Computed values

optB88-vdW predicts that SnGeSe4 (C2/m) (-0.75% biaxial strain in the (100) plane) has a strain-induced change in total energy of 0.880 meV/atom and a mean in-plane stress σ_∥ (positive = tensile) of -0.781 GPa.
GFN1-xTB (tight binding) gives 3R-molybdenum diselenide (No. 160) (uniaxial strain ε = -0.8% along [0001]) (remark: doubtful: it relaxed to a cell whose proportions differ from the given one's by over 8%) a strain-induced change in total energy of 0.263 meV/atom and a longitudinal stress in uniaxial tension (+) or compression (−) of -0.542 GPa.
DFT-PBEsol gives scheelite-type scandium vanadate (+0.75% biaxial strain parallel to (001)) a strain-induced change in total energy of 1.201 meV/atom and a mean in-plane stress σ_∥ (positive = tensile) of 2.462 GPa.
DFT-r2SCAN gives Ba2YAg5S6 (C2/m) (+0.5% biaxial strain in the (010) plane) a strain-induced change in total energy of 0.380 meV/atom and a mean in-plane stress σ_∥ (positive = tensile) of 0.518 GPa.
DFT-HSE06 predicts that AgCuSb (No. 216) (-3% biaxial strain parallel to (001)) (remark: doubtful) has a strain-induced change in total energy of 7.612 meV/atom.
DFT-PBEsol predicts that silver aluminum sulfide (No. 156) (-1% biaxial strain parallel to (10-10)) has a strain-induced change in total energy of 2.080 meV/atom and a mean in-plane stress σ_∥ (positive = tensile) of -1.812 GPa.
r²SCAN+SOC predicts that BaTaNbO6 (No. 8) (uniaxial strain ε = +1.5% along [001]) has a strain-induced change in total energy of 1.319 meV/atom and a longitudinal stress in uniaxial tension (+) or compression (−) of 1.750 GPa.
PET-OMat-S (machine-learned potential) gives RbMgAgTe2 (No. 119) (uniaxial ε_[001] = +1%, ε_⊥ = 0) a strain-induced change in total energy of 0.297 meV/atom and a longitudinal stress in uniaxial tension (+) or compression (−) of 0.284 GPa.
r²SCAN+rVV10 predicts that In2GaF5 (No. 107) (uniaxial strain ε = +1% along [110]) has a strain-induced change in total energy of 0.061 meV/atom and a longitudinal stress in uniaxial tension (+) or compression (−) of 0.103 GPa.
DFT-PBEsol predicts that zirconia (No. 137) (+1.5% [100]/[001] shear strain) has a strain-induced change in total energy of 0.287 meV/atom and a shear component of the stress tensor of 0.471 GPa.
DFT-HSE06 predicts that ordered Sn0.25Si0.125Ge0.625 (No. 8) (+3% biaxial strain parallel to (001)) has a strain-induced change in total energy of 19.95 meV/atom and a mean in-plane stress σ_∥ (positive = tensile) of 3.669 GPa.
r²SCAN+D3(BJ)-ATM gives HgMg3Se3Te (No. 156) (+2.4% biaxial strain parallel to (11-20)) a strain-induced change in total energy of 6.902 meV/atom and a mean in-plane stress σ_∥ (positive = tensile) of 1.665 GPa.